According to r2SCAN+rVV10, a neutral Bi atom on P's site in GaP(001)-2×2:H (a single H on every dimer, surface cell of 1.18 nm²) (remark: includes a rearrangement of the surface) has a mean length of the Bi atom's bonds to the host (in the top atomic layer (a covered site)) of 2.70 Å.